First-principles data

Crystal & Space group & Case & Functional & Result \\
\hline
CsKIn2Sb8 & P2 & temperature: 600, bands: hse06, carriers: electrons, doping: 19 & phonons at Γ and the response to a field (r2SCAN+rVV10) & static permittivity entered in the AMSET transport calculation 13.6; effective POP energy 11 meV \\
Ra$_{2}$PbTiO$_{6}$ & Amm2, orthorhombic & - & r2SCAN, without spin-orbit coupling, over all directions & electron effective mass m* 0.52 m_e \\
KMoF7 & R3 & (3-2-12) surface & r2SCAN+rVV10 & surface energy γ 0.30 J m-2 \\
Rb2Tl2HgMn5Te8 & P21212 & - & r2SCAN+rVV10 & bulk elastic modulus 25 GPa \\